DFT results

Calculations on tetragonal manganese copper oxide MnCuO₂ (I4₁22, #98) with r2SCAN (remark: doubtful: the cell and its end members may not have kept one structure) yield an energy of mixing from CuO and MnO in the P42/mmc structure of -77.67 meV/atom.